Calculated properties

Crystal & Symmetry & Method & Formation enthalpy [eV atom⁻¹] \\
\hline
Zn7Ga & I4/mmm & r²SCAN & 0.05 \\